{"formula": "GaN", "case": "pair made of Mn substituting for Ga and Ge substituting for Ga, net spin 4 μB at charge +1 and 5 μB at charge 0", "xc": "r2SCAN + one-dimensional multiphonon theory with HSE06 coupling", "remark": "from an extrapolated curve; such values missed their lab check badly, and real capture can be far faster", "direct NMP hole capture cross section, 300 K, charge state 0 [cm²]": 7.9e-17}
{"formula": "bixbyite In2O3", "sg": "Ia-3", "case": "Mg on In's site, on the In site with 6 O neighbours at a mean 2.19 Å, net spin 1 μB at charge 0 and 0 μB at charge -1, in a metastable form at charge -1", "xc": "DD-r2SCAN + one-dimensional multiphonon theory with HSE06 coupling", "remark": "the same atoms are lower as another defect; such values missed their lab check badly, and real capture can be far faster", "σ_n (direct multiphonon, 300 K, q = 0) [cm²]": 1.1e-18}
{"formula": "monoclinic ZrO2", "sg": "P21/c", "case": "Se on O's site, on the O site with 3 Zr neighbours at a mean 2.09 Å, net spin 0 μB at charge +2 and 1 μB at charge +1, in a metastable form at charge +2", "xc": "HISS + one-dimensional multiphonon theory with HSE06 coupling", "remark": "it has rearranged away from the named sites; one charge is never the lowest (negative U); from an extrapolated curve; other routes probably dominate; depends on where the coupling is taken; such values missed their lab check badly, and real capture can be far faster", "σ_n (direct multiphonon, 300 K, q = +2) [cm²]": 3.8e-16}
{"formula": "4H-SiC", "case": "pair made of a C-site vacancy and N substituting for C, on the hexagonal site of C and the quasi-cubic site of C, net spin 0 μB at charge +1 and 1 μB at charge 0, in a metastable form at charge +1", "xc": "HSE06 + one-dimensional multiphonon theory", "remark": "other routes probably dominate; such values missed their lab check badly, and real capture can be far faster", "direct NMP hole capture cross section, 300 K, charge state 0 [cm²]": 1.4e-19, "direct NMP hole capture cross section, 150 K, charge state 0 [cm²]": 7.3e-20, "direct NMP hole capture cross section, 450 K, charge state 0 [cm²]": 3.6e-19, "hole capture coefficient C_p at 300 K by direct multiphonon capture, initial charge state 0 [cm³/s]": 1.3e-12, "E_a of the hole-capture cross-section σ_p(T) around 300 K (initial charge state q = 0) [eV]": 0.05}